Computed values

Within r2SCANh, Sr₂SiS₄ (P2₁, monoclinic) is found to have a net spin moment of 0.00 μB per atom. A15 Mo₃Ir was studied in GGA-PBEsol, where its ρ equals 13.23 g/cm3, its energy above the lowest-energy combination of other phases equals 71 meV/atom and its electronic density of states at the Fermi level N(E_F) equals 1.22 per eV per atom. Ni₃PdSi₄ (nickel palladium silicide) (P2₁/m, monoclinic) was studied in r²SCAN, where its signed spin polarisation of the current (majority +, minority −) equals 0.00 %, its lowest Drude plasma frequency in any crystal direction equals 4.37 eV, its intraband plasma frequency maximised over crystal directions equals 5.43 eV, its resistivity–MFP product equals 13.7 10⁻¹⁶ Ω m², its minimum ρλ over the transport axes equals 11.0 10⁻¹⁶ Ω m² and its resistivity scaling figure of merit ρ_0 × λ (worst axis) equals 18.1 10⁻¹⁶ Ω m². Within r2SCAN+D4, the (010) surface of AuGeTe (Pmn21) is found to have a surface energy per unit area of 0.16 J/m2. Within r2SCAN+rVV10, K₂Li₂Te₅ (potassium lithium telluride) (Cmcm, orthorhombic) is found to have a net spin moment of 0.00 μB per atom. an In₃Te₂Se₂(101) slab (C2/m, monoclinic) was studied in r2SCAN+rVV10, where its surface energy per unit area equals 0.38 J/m2. Cu₃TaTe₂S₂ (Cmm2, orthorhombic) was studied in HSEsol, where its calculated lowest direct bandgap equals 2.50 eV, its calculated E_g (with SOC) equals 1.84 eV, its ρ equals 6.18 g/cm3 and its energy above the lowest-energy combination of other phases equals 30 meV/atom. Rb2Zn3O4 (C2/c) was studied in ensemble Monte Carlo (on r2SCAN's valleys corrected by HSE06), where its peak drift velocity v_p of electrons at 600 K equals 1.549 10⁷ cm/s, its electric field to reach 90% of the maximum electron drift velocity at 600 K equals 360 kV/cm, its Monte Carlo electron mobility along the field at 600 K equals 42 cm2/V·s, its average energy per electron at 600 K in an electric field of 100 kV/cm equals 0.089 eV, its mean electron velocity over the first 50 nm of travel (E = 100 kV/cm, T = 600 K) equals 0.40 10⁷ cm/s and its 600 K electron drift velocity under an applied field of 100 kV/cm equals 0.41 10⁷ cm/s. a Ba₃SiO₅(301) slab (I4/mcm, tetragonal) was studied in r²SCAN (remark: may be polar), where its surface energy per unit area equals 0.89 J/m2. Ca₃Bi₂Te₆ (calcium bismuth telluride) (R3̄m, rhombohedral) was studied in HSE06+D3, where its τ_4ph⁻¹/τ_tot⁻¹ for heat-carrying phonons at room temperature (HSE06, Boltzmann equation) equals 9.1 %, its MFP below which phonons contribute 50% of κ_lat at room temperature (HSE06, BTE) equals 24.8 nm and its mean phonon thermal conductivity κ_ph at room temperature for isotopically pure material (Boltzmann transport, HSE06) equals 2.58 W/m·K. The (100) face of MnSn₂O₆ (manganese tin oxide) (P4₂/mnm, tetragonal) was studied in r²SCAN, where its surface energy per unit area equals 1.36 J/m2. Within r²SCAN, the (101) face of HfZrSb (hafnium zirconium antimonide) (Pnma, orthorhombic) is found to have a vacuum work function of 3.78 eV. the La-Pd-Cu compound La₄PdCu₃ (Pmm2, orthorhombic) was studied in Meep, on r2SCAN, where its wire grid polarizer contrast ratio at 193 nm equals 9.9 dB and its pass-axis transmittance of the wire grid at 193 nm equals 23 %. Within HSE, low-temperature Ru₂Ge₃ is found to have a calculated band gap E_g of 0.87 eV. As measured, Ru2Ge3 (Pbcn) has a band gap of 0.52 eV (orthorhombic, resistivity vs temperature). Within r²SCAN, HgZnSeS (R3m) is found to have a ρ of 6.45 g/cm3, an energy above the lowest-energy combination of other phases of 77 meV/atom and an E_coh per atom of 2.39 eV/atom. LaInO (P4/nmm) (temperature: 300) was studied in r²SCAN, where its four-phonon scattering rate of heat-carrying phonons normalized to their total rate at room temperature (Boltzmann equation, r2SCAN functional) equals 14.2 % and its κ-weighted median phonon MFP (r2SCAN, BTE, 300 K) equals 3.4 nm. Within Boltzmann equation in r2SCAN, Zn₄Ta₂O₉ (zinc tantalum oxide) (P3̄c1, trigonal) is found to have a relative coherence contribution to the lattice thermal conductivity at room temperature (BTE, r2SCAN) of 22.51 %, a highest-to-lowest directional ratio of lattice thermal conductivity κ_l at room temperature obtained by solving the BTE with r2SCAN force constants of 1.06, a r2SCAN BTE phonon thermal conductivity κ_ph in the direction of poorest heat conduction at room temperature of 2.91 W/m·K, a ⟨Γ/ω⟩ (phonon BTE, r2SCAN, 300 K) of 4.46 % and a r2SCAN direction-averaged lattice thermal conductivity κ_L at room temperature of 2.97 W/m·K. Within r2SCAN+rVV10, the (201̄) face of Fe₅B₂ (iron boride) (C2/c, monoclinic) is found to have a surface energy per unit area of 2.87 J/m2. ZrTa2N4 (C2/m) was studied in r2SCAN, from the optical spectrum, where its plasma frequency of the Drude term equals 4.68 eV. Within r2SCAN+rVV10, As₂TeSe₂ (C2/m, monoclinic) is found to have a ρ of 5.53 g/cm3, an energy above the lowest-energy combination of other phases of 1 meV/atom and an E_coh per atom of 2.89 eV/atom. Cr₂GeSeO₈ (Cmmm, orthorhombic) was studied in r2SCAN+U, where its volume per atom equals 9.6 Å³ per atom. Ag₂GaBS₄ (I4̄, tetragonal) (temperature: 600, bands: hse06, carriers: electrons, doping: 19) was studied in strained cells' stresses (r2SCAN), where its longitudinal modulus used as AMSET input equals 109 GPa. Within HSE, NaCu3TiSe4 (P-43m) is found to have a calculated lowest direct bandgap of 2.80 eV, a calculated E_g (with SOC) of 2.37 eV, a ρ of 4.65 g/cm3 and an energy above the lowest-energy combination of other phases of -20 meV/atom. Within r2SCAN+U+rVV10, Cu₂CoTeO₆ (I2₁2₁2₁, orthorhombic) is found to have a maximum local moment m_max of 2.58 Bohr magnetons, a J_s of 0.00 T and a magnetic energy difference ΔE = E_other − E_FM (lowest-energy other order) of -9 meV per magnetic atom. KNb₆Se₈ (potassium niobium selenide) (P3̄, trigonal) was studied in r2SCAN+rVV10, where its ΔE_f equals -1.10 eV/atom. RbScMo₂O₈ (rubidium scandium molybdenum oxide) (P3̄m1, trigonal) was studied in HSE, where its calculated band gap E_g equals 5.20 eV. Within r²SCAN, pyrite CoS₂ is found to have a net spin moment of 0.33 μB per atom. Measurements on CoS2 (Pa-3) find a saturation moment per atom of 0.28 μB (pyrite). Hf9Cr4Fe (P63/mmc) was studied in r2SCAN, from the optical spectrum, where its plasma frequency of the Drude term equals 1.63 eV. alumotantite (AlTaO₄) was studied in HSE, where its calculated lowest direct bandgap equals 5.03 eV and its calculated E_g (with SOC) equals 4.98 eV. Pd₃Ge₄ (palladium germanide) (R3̄m, rhombohedral) was studied in isotropic Eliashberg theory in r2SCAN, where its superconducting critical temperature T_c (isotropic Migdal–Eliashberg, r2SCAN, with any spin–orbit coupling correction) equals 5.6 K. Within HSE06+MBD-FI (on r2SCAN+rVV10's structures), Au₂(SeO₃)₂(SeO₄) (Cmc2₁, orthorhombic) (scheme: MBD-FI, parts: layers) is found to have a HSE06 exfoliation energy per unit area with many-body dispersion (MBD-FI) of 25.3 meV/Å². Within r2SCAN, for the best-conducting or the mean polarisation, W4Mo (I4/m) (remark: above a zero of ε1 at 1.47 eV that is too damped to count) is found to have a lowest plasmon energy ħω_p (highest-conductivity or averaged polarization) of 10.47 eV.